First-principles data

Formula  Symmetry  System  Method  Density of states within about 0.4 eV of the Fermi energy [states/eV per atom]
Ti₄Si₃Ge  P2/m  tantalum substitutional on titanium (site 1 of 2), doped with 12.5% tantalum  PBE  0.573
Ta₅Zr₂C₇  C2/m  -  r2SCAN  0.281
SnNi₄Si₃  Pmm2  -  LDA  0.332
A15 SnNb₃  Pm3̄n  neutral tin monovacancy, cell size N_atoms = 32  PBEsol  1.182